r2SCAN+rVV10 gives La2SnTe (I41/amd) an incompressibility of 53 GPa.

HSE06 with spin-orbit coupling where it matters, over all directions predicts that Sr2Sb2O7 (Imma) has a conduction-band effective mass of 0.34 m_0.

r2SCAN meta-GGA predicts that the (112) facet of Pd2PuSi2 (I4/mmm) has a workfunction of 4.08 eV.

HSE06 hybrid DFT gives SrLi2I4 (Pnma) a calculated lowest direct bandgap of 4.24 eV.

r2SCAN+rVV10 predicts that a neutral Zn vacancy in ordered Hg0.75Zn0.25S (P-43m) (Zn-rich regime) has an energy of formation of 3.60 eV.

r2SCAN meta-GGA predicts that ordered CuGa0.5Al0.5S2 (I-4) has a high-frequency dielectric constant ε_∞ (r2SCAN) of 6.65.

In experiments on NbS3 (P-1), the density is 4.143 g/cm³ (distorted ZrSe3 type). r2SCAN meta-GGA gives NbS3-I a density ρ of 3.92 g/cc, an energy above the convex hull of competing phases of 17 meV atom⁻¹ and a cohesive energy (E_coh) of 4.75 eV atom⁻¹.

r2SCAN, against HSE06's band edges gives Fe incorporated on the Ga sublattice in ordered Ga0.25Al0.75N (Pm) a donor ionisation energy (E_C − E_D) of 4.00 eV, an energy of the defect's acceptor level (E_VBM = 0) of 3.63 eV and a trap depth of the deepest defect level, relative to the nearest band edge of 1.30 eV.

r2SCAN meta-GGA predicts that the (111) facet of Pd5Se2 (C2/c) (remark: on (111), next to Pd) has a H2O dissociation barrier relative to the adsorbed molecule at the r2SCAN level of 1.70 eV, a dissociative adsorption barrier of gas-phase H2O (r2SCAN) of 1.24 eV, a final-state energy for H2O dissociation onto adjacent sites (r2SCAN) of 0.99 eV and a r2SCAN saddle-point energy for H2O dissociation of 1.244 eV.

r2SCAN meta-GGA predicts that ZnPdSc (P-62m) has a density ρ of 7.01 g/cc, an energy above the convex hull of competing phases of 30 meV atom⁻¹, a cohesive energy (E_coh) of 3.91 eV atom⁻¹ and a Fermi-level density of states of 0.77 per eV per atom.

As measured, GaAgS2 (I-42d) has a density of 4.72 g/cm³ (chalcopyrite, X-ray). r2SCAN meta-GGA gives chalcopyrite GaAgS2 a density ρ of 4.66 g/cc, an energy above the convex hull of competing phases of -71 meV atom⁻¹ and a cohesive energy (E_coh) of 3.54 eV atom⁻¹.

r2SCANh gives Nb16CdCa7O32 (Cm) an atomic volume of 12.5 Å3/atom.

r2SCAN meta-GGA gives the (010) facet of W2Si (Fddd) a workfunction of 4.24 eV.

r2SCAN meta-GGA predicts that Sn3SrO4 (P-62c) has an atomic volume of 18.2 Å3/atom.

r2SCAN meta-GGA gives Sn16Be15IrAs32 (P1) an atomic volume of 22.4 Å3/atom.

HSE06 hybrid DFT predicts that GaBe2CuS4 (I-42m) has a calculated lowest direct bandgap of 3.56 eV and a calculated band gap with SOC of 3.38 eV.

r2SCAN+rVV10 gives Al2GaTe3 (C2/m) a density ρ of 4.50 g/cc, an energy above the convex hull of competing phases of 0 meV atom⁻¹ and a cohesive energy (E_coh) of 3.45 eV atom⁻¹.

RPBE predicts that GaAu3Pd6 (P21/m) has a DFT-RPBE adsorption energy E_ads of H of -0.44 eV.

r2SCAN meta-GGA predicts that the (3-2-12) facet of Sr6MgHfB6O18 (R-3) (remark: about 2.0 eV less on a face of like energy) has a CBM depth below vacuum (semi-local functional) of 0.81 eV and an ionisation energy I at the semilocal level of 6.33 eV.

r2SCAN meta-GGA gives the (310) facet of Pt4La4Sr (I4/m) a workfunction of 2.90 eV.

r2SCAN meta-GGA predicts that SrK2P4O12 (I-4) has a net spin moment of 0.00 μB per atom.

the study of a defect (r2SCAN, against HSE06's band edges) gives Zr incorporated on the Mo sublattice in ordered Ba1.75Sr1.25MoN4 (P21) a defect formation energy at mid-gap under the most favorable growth conditions of 2.33 eV.

r2SCAN meta-GGA predicts that the (0001) surface of NaMg3Al8 (P3m1) (remark: on the first side of (0001), nearest to Al) has a final-state energy for H2 dissociation onto adjacent sites (r2SCAN) of -0.02 eV.

r2SCAN meta-GGA predicts that the (100) surface of VBO4 (I-4) has a surface energy σ of 0.27 J m⁻².